Simulation summary

With r2SCAN+rVV10, we obtain for a Cl atom (bonded to Al, and to Si of the surface; one of 2 alike) of intact adsorbed AlMeCl2 on bare CoSi2(111), ending in a Si-Co-Si trilayer (coverage 0.91 per nm²) (remark: at best metastable, as a reacted form is lower) a bonded Cl–Al distance of 2.33 Å, a bond length between adsorbate Cl and surface Si of 2.31 Å and a Δz above the uppermost heavy atom of the adsorbate-free surface of 2.3 Å.